Computed values

r2SCAN with HSE06 band edges predicts that the point defect V$_{\mathrm{O}}$ in Bi$_{3}$Ga$_{5}$O$_{12}$ in Ia$\bar{3}$d (optimal growth conditions for forming the defect) (remark: further charges may be stable) has a formation energy (charge +2, Fermi level at VBM) of -1.99 eV, a formation energy (charge +1, Fermi level at VBM) of 0.30 eV and a formation energy (charge 0, Fermi level at VBM) of 2.26 eV.
r2SCAN+U gives the (110) surface of HfMoO4 in C2/m (ending in O over Mo, from the bulk band edges) an electron affinity (EA) of 4.65 eV.
r2SCAN with HSE06 band edges predicts that the point defect F$_{\mathrm{O}}$ in La$_{2}$YRhO$_{6}$ in P2$_{1}$/c (Wyckoff 4e, fractional coordinates (0.15, 0.04, 0.26), defect formation energy minimized over allowed chemical potentials) has a formation energy (charge +1, Fermi level at VBM) of 0.01 eV, a formation energy (charge 0, Fermi level at VBM) of 2.19 eV and a formation energy (charge -1, Fermi level at VBM) of 5.14 eV.
DFT (r2SCAN) gives the neutral point defect V$_{\mathrm{Mo}}$ in WC-type molybdenum phosphide (Mo-rich) an E$_{form}$ of 2.44 eV.